Q: What does DFT (r2SCAN) give for a Zn atom (with a share of the trapped electrons; neighbours O at 1.95, 2.10 and 2.28 Å; nearest metal In at 2.68 Å; 2.45 Å from the defect) at interstitial H (charge -1; as a hydroxyl; nearest metals Zn at 2.4 Å, Zn at 2.4 Å, In at 2.7 Å, In at 2.7 Å and Ga at 2.7 Å) in amorphous In-Ga-Zn oxide (In:Ga:Zn = 5:1:3) (remark: a learned potential made the glass; it may ionize in a larger cell; metals trap two of the electrons, and in HSE06 such forms are almost never as stable as charge +1)?
A: The number of s electrons gained within the atom's sphere on introducing the defect is 0.08.